* underdense amorphous InGaZnO4 of density 4.75 g/cm³, O atom (bonded to 2 In and 1 Ga; 3.34 Å from the defect) at interstitial H (charge +1; as a hydroxyl; nearest metals Ga at 2.4 Å, In at 2.6 Å, Zn at 2.8 Å, Ga at 3.2 Å and Zn at 3.3 Å): LAK on r2SCAN geometries (remark: such values missed their lab check; a learned potential made the glass) ¹⁷O quadrupolar coupling constant C_Q 5.47 MHz
* amorphous In-Ga-Zn oxide (In:Ga:Zn = 4:2:3), O atom (bonded to 4 Zn at 1.91 to 1.97 Å), defect-free, quenched sample 3: LAK on r2SCAN geometries (remark: such values missed their lab check; a learned potential made the glass; the sign means little, as η is near 1) ¹⁷O quadrupolar coupling constant C_Q 1.88 MHz
* amorphous 2:1:1 indium-gallium-zinc oxide, O atom (bonded to 2 In, 1 Ga and 2 Zn; to 2 In, 1 Ga and 1 Zn without the defect; 1.79 Å from the defect) at an O vacancy (charge +2; the missing O was bonded to 1 In, 1 Ga and 2 Zn; nearest metals Zn at 1.9 Å, Ga at 2.0 Å, In at 2.0 Å, Zn at 2.7 Å and Zn at 3.7 Å): LAK on r2SCAN geometries (remark: such values missed their lab check; a learned potential made the glass; includes a lasting rearrangement of the glass) ¹⁷O quadrupolar coupling constant C_Q -3.53 MHz
* amorphous In-Ga-O with In:Ga = 1:1, O atom (bonded to 3 In and 1 Ga; 2.54 Å from the defect) at an O vacancy holding one H (charge +1; as H on metal; the missing O was bonded to 1 In and 3 Ga; nearest metals Ga at 1.8 Å, In at 2.0 Å, Ga at 2.5 Å, Ga at 2.7 Å and Ga at 3.0 Å): LAK on r2SCAN geometries (remark: such values missed their lab check; a learned potential made the glass) ¹⁷O quadrupolar coupling constant C_Q -2.46 MHz
* amorphous In-Ga-Zn oxide (In:Ga:Zn = 1:3:6), O atom (bonded to 3 Ga; 2.65 Å from the defect) at interstitial H (charge -1; as H on metal; nearest metals Ga at 1.6 Å, Zn at 2.1 Å, In at 2.7 Å, Zn at 3.2 Å and Ga at 3.3 Å): r²SCAN (remark: such values missed their lab check; a learned potential made the glass; usually not the lowest form at this charge; includes a lasting rearrangement of the glass) ¹⁷O quadrupolar coupling constant C_Q 5.16 MHz, asymmetry parameter η of the electric field gradient tensor 0.50
* amorphous 3:1:1 indium-gallium-zinc oxide, O atom (bonded to 2 In and 1 Ga; 3.51 Å from the defect) at interstitial H (charge +1; as a hydroxyl; nearest metals Zn at 2.5 Å, In at 2.7 Å, Zn at 2.7 Å, In at 2.8 Å and Zn at 2.8 Å): HSE06 on r2SCAN geometries (remark: such values missed their lab check; a learned potential made the glass) ¹⁷O quadrupolar coupling constant C_Q 3.93 MHz
* amorphous 1:1:4 indium-gallium-zinc oxide, O atom (bonded to 1 In and 3 Zn; 3.62 Å from the defect) at an O vacancy (charge 0; the missing O was bonded to 1 Ga and 3 Zn; nearest metals Zn at 1.5 Å, Ga at 1.6 Å, Zn at 2.2 Å, Zn at 2.6 Å and Zn at 2.8 Å): r²SCAN (remark: such values missed their lab check; a learned potential made the glass; includes a lasting rearrangement of the glass) ¹⁷O quadrupolar coupling constant C_Q -1.92 MHz, asymmetry parameter η of the electric field gradient tensor 0.73
* amorphous 2:3:1 indium-gallium-zinc oxide, O atom (bonded to 3 In and 1 Ga; 2.79 Å from the defect) at an O vacancy holding one H (charge -1; as H on metal; the missing O was bonded to 2 In, 1 Ga and 1 Zn; nearest metals In at 1.5 Å, In at 1.8 Å, In at 2.6 Å, In at 2.8 Å and Ga at 3.4 Å): r²SCAN (remark: such values missed their lab check; a learned potential made the glass; metals trap two of the electrons, and in HSE06 such forms are almost never as stable as charge +1) ¹⁷O quadrupolar coupling constant C_Q -3.52 MHz, asymmetry parameter η of the electric field gradient tensor 0.70